Simulation summary

Crystal  Space group  Theory  Mean distance from the C site to its 4 nearest neighbours [Å]
ordered C2Si0.5Ge2.5  Cm  r²SCAN  1.869
CGeSi6  Cm  r²SCAN  2.020